Computed values

crystal	space group	method	result
Sr2N2Cl	C2/c	MACE-MPA-0 (machine-learned potential)	incompressibility 44 GPa
Ga7P2N2Sb3	R3m	DFT-PBEsol	V/N 20.8 Å³/atom
Al4GaN4As	Imm2	PET-MAD-S 1.6 (machine-learned potential)	incompressibility 161 GPa
YPt3P	P4mm	PET-MAD-S 1.6 (machine-learned potential)	single-crystal elastic constant C44 61.85 GPa; Poisson's ratio from the Hill-averaged bulk and shear moduli 0.339; polycrystalline longitudinal elastic wave velocity vl 4.170 km/s; aggregate shear-wave velocity VS 2.059 km/s; Debye temperature from elastic wave velocities 265.2 K